BCl₃/Si(111):CH₃, with each top-layer Si bonded to a single CH₃, non-dissociative adsorption, θ = 0.87 nm⁻² by r²SCAN+rVV10 => shortest nonbonded distance from B of the adsorbed species to C of the substrate surface 3.26 Å, largest adsorption-induced change in B-Cl bond length 0.002 Å